crystal	space group	case	functional	remark	result	measured
wurtzite GaN	-	complex of a substitutional Mg impurity at the Ga site and a substitutional Cd impurity at the Ga site (MgGa–CdGa), M<sub>tot</sub> = 1 μ_B at q = -1, M<sub>tot</sub> = 0 μ_B at q = -2	DFT-r2SCAN	the pair isn't bound at some charges; from an extrapolated curve; such barriers missed their lab check, and real ones can be far lower	height of the crossing point above the initial-state minimum in the configuration coordinate diagram, hole capture at q = -2 0.28 eV	-
adsorbate-free Ir(111)	-	band of the antisymmetric Pt-C stretch of CH3 bonded to Pt (2 modes per cell) at the reacting site after the step Pt(MeCp)Me3 → C9H15Pt* + H* (Pt(MeCp)Me3 dissociates at a C-H bond of the ring's methyl), supercell cross-section 1.0 nm²	DFT-PBEsol	not checked against measurements; the product may have lower forms	surface-normal component of the infrared intensity per cell 1.8 km/mol	-
O vacancy with added NH near the interface of nitrided SiO2 on the polar faces of 4H-SiC	-	0.9 Å inside the nitrided a-SiO<sub>2</sub> layer from interface 1, the (0001) Si face of 4H-SiC	DFT-HSE06	one site in one model; the passivant doesn't stay bonded at the defect; includes a wider rearrangement of the stack; its rebonding leaves an atom further out short of a bond; this method missed its lab check	+2/0 CTL referenced to the 4H-SiC VBM 0.89 eV	-
first transition state in the aqueous cleavage of the Si-Si bond of Si(OH)3-SiH2BH3⁻ (a cluster model of boron-doped silicon) by HF2⁻	-	3 further explicit waters, etchant at 1 mol/L, associative path; at this point: Si-F forms	B3LYP-D4/C-PCM	continuum solvation is poor at so high a charge	Si–Si(leaving group) distance 2.342 Å; magnitude of the imaginary wavenumber 127 cm-1; length of the partially formed Si-F bond 2.254 Å; angle of the bond being formed to the leaving-group bond 85 °	-
Al(Me-amd)Cl2 adsorbed on Al-terminated Ni2Al3(10-11)	-	Me-amd: N,N'-dimethylacetamidinate	rev-vdW-DF2	-	shortest bond between an Al atom of the adsorbate and an Al atom of the surface 2.53 Å; shortest interfacial N–Al bond, adsorbate N to surface Al 2.01 Å; shortest interfacial C–Al bond, adsorbate C to surface Al 2.10 Å; shortest interfacial Cl–Al bond, adsorbate Cl to surface Al 2.38 Å; adsorbate Al–N bond length 2.00 Å; length of the longest C-N bond within the adsorbed species 1.52 Å	-
adsorbed Al(C<sub>2</sub>H<sub>5</sub>)<sub>3</sub> on Al-terminated Al<sub>3</sub>Ta(110) carrying 5.0 pre-adsorbed I per nm²	-	cell cross-section 1.4 nm^2	r²SCAN+rVV10//rev-vdW-DF2	the same calculation in rev-vdW-DF2 missed its lab check on clean surfaces; an adsorbed state may be short-lived; it may split as it lands; it binds differently on the clean surface	adsorption energy relative to that on the clean surface (positive = destabilized) 0.90 eV	-
an interstitial O2 molecule in amorphous Ga-Zn oxide (Ga:Zn = 1:1)	-	-	HSE06 (relaxed in HSE06)	a learned potential made the glass; not checked against measurements, and a related check on crystals missed	standard deviation of the transition level ε(0/-2) over void-adjacent sites 0.13 eV; standard deviation of the transition level ε(0/-1) over void-adjacent sites 0.25 eV; standard deviation of the transition level ε(-1/-2) over void-adjacent sites 0.29 eV	-
Si(100)-(2×1):F with one F per dimer atom	-	etch step (*Si)2(*SiF)SiF + Cl2(g) → (*Si)2SiClF + *SiClF (Cl2 breaking the Si-Si dimer bond), supercell cross-section 1.18 nm²	r²SCAN+rVV10	the molecule's second half may instead land elsewhere or escape	shorter of the two new Si-Cl bond lengths in the product 2.03 Å; d<sub>FS</sub>(Si-Cl), longer of two new bonds 2.03 Å	-
Pt	Fm-3m	(465) surface, unreconstructed, vicinal to (111)	r²SCAN+rVV10 on rescaled PBEsol geometries	not checked against measurements; run without spin, though a magnetic state lies lower	specific surface energy 2.15 J/m^2	Pt (Fm-3m): mean surface energy 2.28 J/m² (solid at melting point)
bare Ni(111) substrate	-	ordered monolayer of the thiol C12H23F3S (R-SH → RS* + ½ H2, R = 12,12,12-trifluorododecyl), molecular coverage 4.81 nm⁻², 1 per periodic cell	rev-vdW-DF2	this kind of calculation missed its lab check; such changes were mostly too negative	ΔΦ -0.20 eV	-
gas-phase dissociative electron attachment e⁻ + Te(NH2)(NEt2) → Te(NEt2) + NH2⁻	-	-	PBE0-D3(BJ)//ωB97X-D3(BJ)	not checked against measurements	E<sub>th</sub> (thermochemical, 0 K) 1.57 eV	-
Q³ α-cristobalite SiO<sub>2</sub>(101) surface (4.9 SiOH nm⁻²)	-	band of the Si-O stretch of OH bonded to Si (the lower in wavenumber of 2 such; one mode per cell) at the reacting site after the step Zn-O-H* + HfCl4 → Zn-O-HfCl3* + HCl (earlier: ZnMe2 binds at O-H and loses Me as CH4, then H2O replaces the grafted group's Me with OH, releasing CH4), supercell cross-section 1.6 nm²	rev-vdW-DF2	the product may have lower forms	d<sub>avg</sub> of the bonds involved in the stretching mode 1.657 Å	-
the gas-phase oxidative addition IrCl(CO)3 + CH3OH → IrH(CH3O)Cl(CO)3	-	-	ωB97X-D3(BJ)	-	Ir Hirshfeld charge (first reactant) 0.00 e; O–H interatomic distance for the bond undergoing reaction in the second reactant 0.96 Å; Mayer bond order (MBO) of the reactive O–H bond in the second reactant 0.98; charge on the oxygen centre in the second reactant by Hirshfeld partitioning -0.26 e	-
gas-phase dissociation SbMe2(NHtBu) → SbMe(NHtBu) + CH3	-	-	PBE0-D3(BJ)//ωB97X-D3(BJ)	not checked against measurements	bond dissociation energy (BDE) at 0 K 2.38 eV	-
(111)-oriented polar orthorhombic ZrO<sub>2</sub> (space group Pca2_1) between short-circuited (0001)-oriented ruthenium electrodes	-	6 cation planes thick, hcp Ru strained to fit the film, abrupt single-domain model, polarization counted from cubic fluorite, polarized from bottom to top, with one O vacancy just under cation plane 6 from the bottom (by its place in the cubic fluorite), on a site that is fourfold in the bulk, one per 46 Å², neutral cell, planes counted from the interface that the polarization points away from	r²SCAN+rVV10	not checked against measurements	ΔE<sub>band</sub> relative to E<sub>F</sub> at cation plane no. 1 (defective − defect-free) -0.07 eV; ΔE<sub>band</sub> relative to E<sub>F</sub> at cation plane no. 2 (defective − defect-free) -0.20 eV; ΔE<sub>band</sub> relative to E<sub>F</sub> at cation plane no. 3 (defective − defect-free) -0.33 eV; ΔE<sub>band</sub> relative to E<sub>F</sub> at cation plane no. 4 (defective − defect-free) -0.45 eV; ΔE<sub>band</sub> relative to E<sub>F</sub> at cation plane no. 5 (defective − defect-free) -0.54 eV; ΔE<sub>band</sub> relative to E<sub>F</sub> at cation plane no. 6 (defective − defect-free) -0.16 eV	-
amorphous In-Ga-Zn oxide (In:Ga:Zn = 5:1:6)	-	O vacancy with one H 3.5 Å away (charge 0; as H on metal; the missing O was bonded to 3 In; the metals nearest to the vacant site are In at 2.0 Å, In at 2.3 Å, In at 2.5 Å, In at 2.8 Å and Zn at 3.4 Å)	HSE06 on r²SCAN geometries	not checked against measurements; a learned potential made the glass; it may ionize in a larger cell; this form is never the stable one in HSE06	standard deviation of the full EPR spectrum due to In, Ga and H hyperfine splittings 311.4 mT; rms EPR linewidth ΔB<sub>rms</sub> (whole pattern, In, Ga and H hyperfine structure, top-contributing nucleus left out) 22.0 mT; spin-density participation ratio normalised to a cell of about 160 atoms 0.046	-